First-principles data

Al₃Ga₄ScN₈ (Pm) by r2SCAN meta-GGA → electron effective mass 0.26 m₀
B2 AlIr by LAK → atomic volume 13.5 Å³/atom
InBN2 (R3m) by RPBE → electron effective mass 0.17 m₀
Hf2ZrNbO8 (Pmm2), -2% biaxial strain in the (001) plane by PET-OMAD-S (machine-learned potential) → atomic volume 10.5 Å³/atom
Co₇Ti₄Ge₆ (Im3̄m) by DFT (PBEsol) (remark: doubtful) → density of electronic states g(E) within roughly 0.4 eV on either side of the Fermi level 0.612 states/eV per atom
CuAgYBaO₅ (P4mm), ε_biax = -1% in the (001) plane by DFT (PBE) → spin polarisation in the vicinity of the Fermi level -10.80 %, maximum atom-resolved spin moment 0.158 Bohr magnetons, E_strain 2.458 meV per atom, avg. in-plane stress (+ = tension) -2.555 GPa
SnGaYMgN₄ (Pm) by r2SCAN meta-GGA → harmonic mean of the directional hole effective masses 2.380 m₀, G_VRH 48.59 GPa, Young's modulus E in the Hill approximation 130.0 GPa
TaP (P-6m2) by SCAN → atomic volume 15.6 Å³/atom
α-CaH₂, ε_biax = -2.4% in the (010) plane by DFT (PBE) (remark: doubtful) → harmonic mean of the directional hole effective masses 2.176 m₀
Pb₃Ge₇ (Cm), in the Sn₃Ge₇ lattice by optB88-vdW → density of electronic states g(E) within roughly 0.2 eV on either side of the Fermi level 0.101 states/eV per atom
TaBaO₃ (Pm3̄m), (001) biaxial strain, ε∥ = -3%, ε⊥ = 0 by r2SCAN meta-GGA → density of electronic states g(E) within roughly 0.2 eV on either side of the Fermi level 0.211 states/eV per atom
ZnCaO₂ (P3m1), (112̄0) biaxial strain, ε∥ = -4.5%, ε⊥ = 0 by DFT-LDA → static dielectric constant κ 7.9